We ran RPBE on Nb diffusion along the Σ7 (21-30)[0001] symmetric tilt grain boundary in hcp Ru (remark: the same calculation in r2SCAN missed its lab check; may depend on the cell's width) and found that its Nb interstitial/interstitialcy migration energy, [0001] direction is 2.07 eV and its Nb interstitial/interstitialcy migration energy, [4-510] direction is 3.55 eV.